DFT results

CaCu2Zn3 (P6/mmm), neutral Cu vacancy, 36-atom cell, from the pure elements / PET-MAD-S 1.6 (machine-learned potential) / defect formation energy: 0.79 eV